{"compound": "cuprite Cu2O", "system": "H–vacancy defect pair (H_i–Vac_O), lowest-energy structure taken separately for each charge", "method": "DD-r2SCAN", "remark": "not checked against measurements", "algebraically smallest eigenvalue of Pij, the elastic dipole tensor, in the -1 charge state with EF at the valence-band edge (positive if the crystal expands) [eV]": -14.7, "median eigenvalue of Pij for q = -1 and EF = Ev (positive = lattice expansion) [eV]": -12.9, "largest principal elastic dipole component, q = -1, Fermi level referenced to and set at the VBM (positive sign for lattice dilation) [eV]": -12.4}
{"compound": "Zr replacing Si near the interface of (100)-oriented orthorhombic Hf0.5Zr0.5O2 on amorphous SiO2", "system": "layer: amorphous SiO2, distance from interface 1: 1.1 Å, bonded atoms: 4 O", "method": "r²SCAN", "remark": "one site in one model; a metastable level in HSE06; the same calculation in HSE06 missed its lab check", "ε(+1/0) − E_VBM (orthorhombic Hf0.5Zr0.5O2) [eV]": 0.13}
{"compound": "reaction MoO2(acac)2* → MoO2(acac)* + acac* on Mo(321) precovered with 16.2 B per nm²", "system": "1.67 nm² cell, acac: acetylacetonate", "method": "optB88-vdW//rev-vdW-DF2", "remark": "the same calculation in rev-vdW-DF2 missed its lab check on clean surfaces' barriers; the barrier may be too high, as the path starts above the reactants' lowest state", "activation barrier relative to the adsorbed reactant [eV]": 1.49, "ETS relative to the gas-phase reactant [eV]": -2.85}
{"compound": "vacancy on an O site near the interface of nitrided SiO2 with Si(110)", "system": "layer: amorphous SiO2, distance from interface 1: 3.4 Å, bonded atoms: 2 Si", "method": "HSE", "remark": "one site in one model", "net spin polarization N↑ − N↓ in charge state +2 [Bohr magnetons]": 0.00, "d(Si–Si), shortest across the vacancy in the +2 charge state [Å]": 4.20}
{"compound": "the third intermediate in the aqueous cleavage of the Si-O bond of SiF3-OSi(OH)F2 (a cluster model of SiO2) by water (helped by H3PO4)", "system": "3 further explicit waters, etchant at 1 mol/L, associative path; at this point: adduct", "method": "B3LYP-D4/C-PCM", "Si-O bond distance (bond to the leaving group) [Å]": 2.002}
{"compound": "hexagonal GaN", "system": "Ir interstitial (Ir_i), charge +2, spin 1/2, about Cs symmetry, nucleus: Ga with 4 N at 1.92 to 1.96 Å, 5.45 Å from the atom with the most spin", "method": "HSE", "remark": "this charge is never the stable one", "⁶⁹Ga quadrupolar coupling constant CQ [MHz]": -10.1, "ηQ": 0.59, "∫(ρ↑ − ρ↓) dV over the atom's Voronoi cell [electrons]": 0.003, "local p-channel spin population (PAW-sphere projection) [electrons]": 0.002, "d-orbital spin population in the atom's PAW sphere [electrons]": 0.001}
{"compound": "ZnTe (space group F-43m) doped with I to 1.1×10²¹ cm⁻³ (6.25% substitution of Te)", "system": "neutral dopants in a periodic supercell, lattice constants fixed at the undoped r2SCAN+rVV10 values, without SOC", "method": "HSE06 on r2SCAN geometries", "remark": "this method missed its lab check", "calculated bandgap shift upon doping, measured between the host-like band edges [eV]": -0.014}
{"compound": "gaseous Nb(O)Et3", "system": "name: triethyloxoniobium", "method": "ωB97M-V without VV10//ωB97X-D3(BJ)", "μ [D]": 3.09}
{"compound": "monoclinic ZrO2", "space_group": "P21/c", "system": "Nb on Zr's site next to Sr on Zr's site, charge 0, spin 1/2, about C1 symmetry, nucleus: Nb with 7 O at 1.83 to 2.30 Å, part of the defect, 3.92 Å from the atom with the most spin", "method": "r2SCAN on HSE06 geometries", "remark": "not checked against measurements; this charge is never the stable one; the sign means little, as η is near 1", "CQ(⁹³Nb) [MHz]": 84.5}
{"compound": "Be-doped 3C-SiC (F-43m) with 3.12% of the Si sites substituted (1.5×10²¹ cm⁻³)", "system": "regular array of uncharged dopant atoms, r2SCAN-optimized cell of the undoped host, site point group 3m", "method": "r²SCAN", "remark": "not checked against measurements; another form is close in energy, and other methods may prefer it", "mean lattice strain Δa/a on cell relaxation [%]": -0.016, "solute lattice expansion coefficient (linear strain per solute number density) [Å^3]": -0.11, "calculated bandgap variation arising from impurity-induced lattice strain alone [eV]": 0.000}
{"compound": "β-Ga2O3", "space_group": "C2/m", "system": "Mg on Ga's site next to Sn on Ga's site, charge 0, on the Ga site with 6 O at 1.94 to 2.07 Å, atom: Sn with 6 O at 1.99 to 2.12 Å, part of the defect", "method": "PBEsol ΔSCF on r2SCAN geometries", "remark": "such values missed their lab check, which had only other elements", "Sn 3d core-level binding energy shift relative to substitutional Sn on the Ga site in charge state +1 [eV]": -0.44}
{"compound": "Si3N4", "system": "primary N recoil, β-Si3N4 lattice, site on a triad axis, 3-fold coordinated by Si, cell size 182 atoms, temperature 0 K, recoil misaligned from [10-10] by ca. 3° and aimed 6° off a bonded neighbour, Si atom at a lateral offset of 0.2 Å and a forward distance of 1.7 Å, one event with 46.9 eV transferred to the struck atom", "method": "PBEsol on r2SCAN geometries", "remark": "not checked against measurements", "excess energy of the relaxed damaged cell over the undamaged cell [eV]": 7.74}
{"compound": "O_i near the a-HfO2/a-InGaZnO4 interface", "system": "0.8 Å inside amorphous HfO2 from interface 2, 1×Hf + 1×In + 1×O bonding in charge state 0, 3×Hf + 1×In in charge state -2", "method": "r²SCAN", "remark": "one site in one model; not converged with the cell's size; the same calculation in HSE06 missed its lab check", "Fermi level above the amorphous InGaZnO4 VBM at which charge states 0 and -2 have equal formation energy [eV]": 1.27}
{"compound": "atomic Si adsorbed on Si-terminated tetragonal WSi2(112) precovered with 16.9 Si per nm²", "system": "periodic surface cell of 1.24 square nanometres", "method": "rev-vdW-DF2", "remark": "the surface itself rearranges; the layer rearranges into a lower form than its reference; the layer has a lower arrangement that the search missed", "shortest bond from adsorbate Si to surface Si [Å]": 2.37}
{"compound": "α-Al2O3(0001), initially bare, with O replaced by 2 F at 0.7 per nm²", "system": "recoil ejection of F from the surface, single recoil event of 14.97 eV, F knocked outward at 0° to the surface normal, starting 2.33 Å below the highest atom, 3 F-Al bonds to the substrate, 1.37 nm² supercell at 0 K", "method": "r2SCAN molecular dynamics", "force pulling the F atom back toward the surface at 43.19 fs [eV/Å]": 1.17, "force pulling the F atom back toward the surface at 52.34 fs [eV/Å]": 0.69}
{"compound": "product complex for the gas-phase ligand-exchange reaction TaHF4 + AlH3 → TaH2F3 + AlH2F", "system": "2S+1 = 1", "method": "ωB97X-D3(BJ)", "entropy relative to the separated reactants at 298 K and 1 bar [J/(mol K)]": -142.4, "length of the additional Ta-Al bond between the two reactants [Å]": 2.89, "Mayer bond order of the additional Ta–Al bond between the two reactants": 0.24, "length of the additional Ta-H bond between the two reactants [Å]": 1.91, "Mayer bond order of the additional Ta–H bond between the two reactants": 0.50, "length of the additional F-Al bond between the two reactants [Å]": 1.80}
{"compound": "W(110) (clean)", "system": "band of the symmetric W-O stretch of O bonded to C and two W (mixed with the Mo-C stretch of C bonded to Mo and O; 2 modes per cell) at the reacting site after the step Mo(CO)6 → Mo(CO)5* + CO*, slab model with a cell area of 1.1 nm²", "method": "rev-vdW-DF2", "remark": "such values missed their lab check in r2SCAN+rVV10; the product may have lower forms", "intensity-weighted harmonic frequency ΣI_iω_i/ΣI_i [cm^-1]": 413}
{"compound": "Ti3AlC(001)/a-HfO2/Ti3AlC(001) MIM structure", "system": "Al on Hf's site (2.9 Å into the amorphous HfO2 from the electrode's outer plane; nearest its centre are Al at 0.0 Å, O at 1.7 Å and O at 1.8 Å) in a stack", "method": "PBEsol on r2SCAN geometries", "remark": "atoms' shifts narrowly missed their lab check; one small model of the interface; includes a wider rearrangement of the stack; the stack's own moments are left out", "change in initial-state O 1s binding energy caused by the defect at one atom 1.7 Å from its centre [eV]": -0.12, "defect-induced O 1s XPS binding energy shift in the initial-state approximation for an atom located 1.8 Å from the center of the defect, ranked 3rd of the 3 types there in descending order of value [eV]": 0.07, "initial-state O 1s core-level shift (CLS) in binding energy due to the defect for a single atom at 1.8 Å from its centre (2nd highest in value of 3 inequivalent sites there) [eV]": 0.15, "defect-induced O 1s XPS binding energy shift in the initial-state approximation for the one atom of the highest-valued of 3 types located 1.8 Å from the center of the defect [eV]": 0.56, "initial-state Hf 4f core-level shift (CLS) in binding energy due to the defect for a single atom at 3.1 Å from its centre (lower in value of 2 inequivalent sites there) [eV]": 0.18, "defect-induced Hf 4f core-level binding energy shift (initial-state approximation, single atom at 3.1 Å from the defect centre, higher-valued of 2 groups there) [eV]": 0.41}
{"compound": "H-covered Ge(111) with one adatom bound to each topmost Ge", "system": "etch step (*Ge)SiBr3 + HF(g) + H2O(g) → *GeH + H2O(g) + SiBr3F(g) (HF breaking the last Si-Ge back bond, with H2O as the proton's relay), lateral cell size: 1.25 nm²", "method": "r2SCAN+rVV10", "remark": "the saddle covers only a later part of the step", "change Δp in the outward component of the cell's electric dipole moment from the starting surface to the activated complex [e Å]": 0.31, "Hirshfeld charge at the saddle point on the Ge atom taking part in the reaction [e]": -0.08, "Hirshfeld charge at the saddle point on the Si atom taking part in the reaction [e]": 0.33, "Hirshfeld charge at the saddle point on the F atom taking part in the reaction [e]": -0.18, "Hirshfeld charge at the saddle point on the O atom taking part in the reaction [e]": -0.08}
{"compound": "Ti5Si3", "space_group": "P63/mcm", "system": "C trapped at a vacancy of Si, C next to 6 Ti", "method": "r²SCAN", "d_min(C-Ti) [Å]": 2.13, "distance from C to the nearest occupied ideal Ti lattice site [Å]": 2.21, "shortest C–V_Si distance [Å]": 3.1}
{"compound": "IrH(PF3)4/O2 thermal ALD process for Ir on Ir(111)", "system": "doses: 10 Pa for 2 s then 100 Pa for 10 s, with 5 s purges", "method": "a mean-field microkinetic model on r2SCAN+rVV10//rev-vdW-DF2 (worse than guessing on published processes)", "remark": "this model missed its lab check; the window has gaps", "ALD window lower temperature limit, 50–400 °C scan [°C]": 50}
{"compound": "Cl-terminated Si0.5Ge0.5(100)-(2×1) (one Cl per dimer atom)", "system": "surface Cl atom (bonded to Ge, and to Ga of the adsorbate; 0.2 Å above the adsorbate-free surface's top heavy atom) beside reacted GaMe3 (split into C2H6ClGa (with Cl from the slab, on Cl) and CH3 (on Ge)), at a coverage of 0.82/nm²", "method": "HSE06 ΔSCF on r2SCAN+rVV10 geometries", "remark": "its lab check passed, but had no case like this; one random arrangement of the alloy; other products may be lower", "binding energy Eb of the chlorine 2p3/2 level with respect to the vacuum level of the surface without adsorbates (calibrated to one measured line) [eV]": 204.81}
{"compound": "atomic H on the stepped Rh(211) surface", "system": "H coverage 9.9 atoms/nm² (7 per cell), most weakly bound adatom at its most stable site, the rest staying adsorbed", "method": "rev-vdW-DF2", "magnitude of the largest host-atom displacement from all H in the simulation cell [Å]": 0.08, "elastic energy stored in the cell's host lattice by all its hydrogen atoms [eV]": 0.10}
{"compound": "the reaction chd* → cyclo[CH2CHCHCHCHCH]* + H* on Ru(0001) precovered with 5.9 Cl per nm²", "system": "1.02 nm² cell, chd: 1,3-cyclohexadiene", "method": "harmonic transition-state theory on optB88-vdW//rev-vdW-DF2", "remark": "the same calculation in rev-vdW-DF2 missed its lab check on clean surfaces' barriers; any barrier to entering the layer is left out", "common logarithm of the reaction probability per surface collision from the gas phase at 300 °C, layer blocking not included": 0.0}